{"compound": "Ca2RuAgN", "space_group": "P4/mmm", "method": "r2SCAN meta-GGA", "heat of formation [eV per atom]": -0.50}
{"compound": "KNpTe₂", "space_group": "R3̄m", "method": "r2SCAN+rVV10", "basal-plane hole effective mass [m0]": 0.55, "effective mass of holes in the c direction [m0]": 1.2}
{"compound": "Zr6PtGa", "space_group": "Pm-3", "method": "r2SCAN meta-GGA", "unscreened Drude plasma energy [eV]": 3.38, "lowest-energy plasmon [eV]": 16.40, "−Re(ε)/Im(ε) at a wavelength of 633 nm": 0.56, "percentage of solar radiation absorbed by an opaque slab [%]": 34, "daylight transmittance of a 10 nm film [%]": 19, "⟨ε_2^inter⟩ (800–2500 nm)": 51}
{"compound": "ordered ZnSn₀.₅Si₀.₅P₂", "space_group": "I4̄", "method": "GW (G0W0@r2SCAN)", "calculated electronic band gap [eV]": 2.06}
{"compound": "Sr2HfIrO6", "space_group": "Fm-3m", "method": "r2SCAN meta-GGA", "ε_1 at 633 nm": 3.8, "imaginary permittivity ε″ at 633 nm": 0.06}
{"compound": "RbVCl₂F", "space_group": "P4/mmm", "method": "HSE06 hybrid DFT", "calculated lowest direct bandgap [eV]": 3.84}
{"compound": "MnNi₄Pt", "space_group": "Cmmm", "method": "r2SCAN meta-GGA", "principal EFG component V_zz at the Mn site [×10²¹ V/m²]": 1.67, "manganese electric field gradient (EFG) asymmetry parameter": 0.31, "Mn quadrupolar coupling magnitude [MHz]": 13.4, "maximum manganese nuclear quadrupole resonance (NQR) frequency [MHz]": 3.93}
{"compound": "YRu₂IrB", "space_group": "P4/mmm", "method": "r2SCAN meta-GGA", "ε_1 at 633 nm": 8.8, "imaginary permittivity ε″ at 633 nm": 12}
{"compound": "SiH₃I", "space_group": "P2₁/c", "method": "r2SCAN+rVV10", "minimum silicon–hydrogen bond distance d_min [Å]": 1.48, "minimum silicon–iodine bond distance d_min [Å]": 2.48}
{"compound": "Hg₂CrF₈", "space_group": "C2/m", "method": "r2SCAN+U+rVV10", "J_s [T]": 0.15}
{"compound": "CaScIrO₆", "space_group": "P3̄1c", "method": "r2SCAN meta-GGA", "normalized volume derivative of the magnetic moment, (V/M)(dM/dV)": 0.01, "bulk modulus [GPa]": 90.8}
{"compound": "ScInTeO6", "space_group": "P312", "method": "r2SCAN meta-GGA", "bulk-to-shear modulus ratio": 2.04, "longitudinal sound velocity v_L [km/s]": 6.82, "transverse acoustic velocity [km/s]": 3.72, "v_m [km/s]": 4.15, "θ_D [K]": 538, "lower limit of lattice thermal conductivity [W/m·K]": 1.5}